bare Pt(111), Xe atom (bonded to Pt of the surface) of reacted XeF2 (split into Xe (on Pt) and 2 × F (on Pt)), coverage 0.94 per nm² by PBEsol ΔSCF on r2SCAN+rVV10 geometries (remark: its lab check passed, but had no case like this; other products may be lower) → core-level Xe 3d5/2 binding energy (from the Fermi level, calibrated to one measured line) 668.69 eV